Simulation summary

crystal  space group  functional  remark  result
Th4Cr2Co2Si6CSe2  I4/mmm  DFT-r2SCAN  the magnetic order is undecided  maximum atomic magnetic moment μ_max 1.67 μ_B; μ0M 0.14 T; absolute spin polarisation at the Fermi level 24 %; energy gain of the FM state over the most stable alternative spin configuration 1 meV per magnetic atom
In0.25Ga0.75As0.75Sb0.25/In0.125Al0.625Ga0.25As0.5Sb0.5 on InP(001)  -  HSE06 + SOC  -  CBO (second layer relative to the first layer) 0.823 eV; VBO (first layer relative to the second layer) 0.167 eV; calculated Eg(first layer) 0.534 eV; calculated Eg(second layer) 1.52 eV
Pm-3m TmTl(100) on Pm-3m BaZrO3(100)  -  r2SCAN+rVV10  this method failed a lab check: work of separation  ideal work of separation (W_sep) 2.18 J/m2
TaNb6W3  P21/m  DFT-r2SCAN  -  modulus of rigidity 51 GPa; Young's modulus of elasticity 141 GPa
SiO2  Fd-3m  DFT-r2SCAN  -  misfit strain for the best symmetry-preserving match to 4H-SiC(0001) 1.9 %; minimal coincident interface area (MCIA) with 4H-SiC(0001) at 2% tolerance 25 Å²; misfit strain for the best simple symmetry-preserving match to 4H-SiC(0001) 1.9 %; misfit strain for the best simple match to 4H-SiC(0001) 1.9 %
FeCo (110)/CaZrO3 (001)  -  r2SCAN+rVV10  this method failed a lab check: work of separation  ideal work of separation (W_sep) 1.44 J/m2
Fm-3m SrCl2(111) on Fm-3m CaF2(111)  -  r2SCAN+rVV10 with HSE06 band edges  -  VBO (film relative to the substrate) 2.89 eV; CBO (film relative to the substrate) 0.0490 eV
Hf6Al2O  Fm-3m  DFT-r2SCAN  -  compression modulus 136 GPa
Fd-3m Ti2C(110) on Pm-3m BaZrO3(110), fit 2  -  r2SCAN+rVV10  this method failed a lab check: work of separation  ideal work of separation (W_sep) 3.47 J/m2
Im-3m Mo(110) on P-3m1 MgCl2(0001)  -  r2SCAN+rVV10  -  shortest nearest-neighbour distance across the interface 3.29 angstrom; interface dipole potential step ΔV 1.01 eV
InGaSb (In content 31.25%)/AlAsSb (Sb content 75%) heterojunction on a (001) In0.125Al0.875Sb substrate  -  HSE06 + SOC  -  CBO (second layer relative to the first layer) 0.432 eV; VBO (first layer relative to the second layer) 0.488 eV; calculated Eg(first layer) 0.299 eV; calculated Eg(second layer) 1.22 eV
LaCuOSe (100)/CuCrO2 (1-102)  -  r2SCAN+rVV10  -  ideal work of separation (W_sep) 0.894 J/m2; shortest nearest-neighbour distance across the interface 2.09 angstrom; interface dipole potential step ΔV -0.580 eV